Simulation summary

Calculations on chalcopyrite NaPN2 in I-42d with PBEsol, with HSE06's band energies yield a μ(m*_DOS/m_0)^(3/2) for electrons of 38 cm²/Vs and an electron mobility μ_n parallel to c (tetragonal, trigonal or hexagonal symmetry) of 45 cm²/Vs.
Calculations on chalcopyrite-type CuPN₂ with PBEsol, with HSE06's band energies yield a μ(m*_DOS/m_0)^(3/2) for electrons of 180 cm²/Vs and an electron mobility μ_n parallel to c (tetragonal, trigonal or hexagonal symmetry) of 630 cm²/Vs.
With PBEsol, with HSE06's band energies, we obtain for chalcopyrite magnesium germanium arsenide a μ(m*_DOS/m_0)^(3/2) for electrons of 130 cm²/Vs, a μ(m*_DOS/m_0)^(3/2) for holes of 110 cm²/Vs, an ab-plane hole mobility μ_h for tetragonal, trigonal or hexagonal symmetry of 390 cm²/Vs, an electron mobility μ_n parallel to c (tetragonal, trigonal or hexagonal symmetry) of 4100 cm²/Vs and an ambipolar mobility μ_a of 973 cm²/Vs.
Calculations on ordered AlSb₀.₅As₀.₅ in No. 115 with PBEsol, with HSE06's band energies yield a μ(m*_DOS/m_0)^(3/2) for electrons of 150 cm²/Vs and an electron mobility μ_n parallel to c (tetragonal, trigonal or hexagonal symmetry) of 1600 cm²/Vs.